First-principles data

| formula | space group | system | functional | formation energy [eV atom⁻¹] | measured |
|---|---|---|---|---|---|
| Al2SrH2 | #164 | - | PBEsol | -0.3 | - |
| CdMgSrP2 | #156 | - | r²SCAN+rVV10 | -1.0 | - |
| Au3K3Sb2 | #166 | - | r²SCAN | -0.5 | - |
| ScOI | #12 | - | r²SCAN+rVV10 | -2.8 | - |
| UBaO4 | #166 | - | r²SCAN+rVV10 | -3.4 | UBaO4 (Pbcm): formation enthalpy = -1988.2 kJ/mol (298 K) |
| TlBaH3 | #221 | - | r²SCAN+rVV10 | 0.0 | - |
| ScPrCl6 | #174 | - | r²SCAN+rVV10 | -2.5 | - |
| BeSbAs | #33 | - | r²SCAN | -0.1 | - |
| BiMgO4B | #62 | - | HSE06 | -2.1 | - |
| AsOBr | #5 | - | r²SCAN+rVV10 | -0.9 | - |
| CoSb | #191 | - | r²SCAN | 0.1 | CoSb (γ, P63/mmc): formation enthalpy = -41.8 kJ/mol |
| PbSnTa2S4 | Pmm2 | no spin | r²SCAN | -1.0 | - |
| BePtPd | #123 | - | r²SCAN | -0.5 | - |
| SnCoRh2 | #139 | - | r²SCAN | -0.3 | - |
| RhRuSb2 | #11 | - | r²SCAN+rVV10 | -0.4 | - |
| Th2LiN3 | #71 | - | r²SCAN+rVV10 | -1.6 | - |
| K2CaGeCl6 | Fm-3m | - | r²SCAN+rVV10 | -2.0 | - |
| MgSb2Te3I2 | P-3m1 | - | r²SCAN+rVV10 | -0.5 | - |
| LaCuSiH | P3m1 | - | r²SCAN+rVV10 | -0.6 | - |
| BaSrNb2O7 | Cmc21 | - | r²SCAN | -3.2 | - |
| PtGeSe | #31 | - | r²SCAN+rVV10 | -0.6 | - |
| MgK2Cl4 | #139 | - | r²SCAN | -2.2 | - |
| CrSc2O6 | #21 | - | r²SCAN | -2.8 | - |
| RbHTe | #164 | - | r²SCAN | -0.6 | - |
| SnTi2 | #11 | - | r²SCAN | -0.3 | - |
| PdCaGe3 | #107 | - | PBEsol | -0.6 | - |
| ThNiCH | #47 | - | PBEsol | -0.3 | - |
| ScHg2CsCl6 | #8 | - | r²SCAN+rVV10 | -1.8 | - |
| Fe2P-type Pt2Ge | - | - | r²SCAN | -0.4 | - |
| ZnCuCaP2 | #156 | - | r²SCAN | -0.7 | - |
| CuNb4GeH2 | #97 | - | PBEsol | -0.3 | - |
| Sc2O2(OH)F | Pm | - | r²SCAN | -3.3 | - |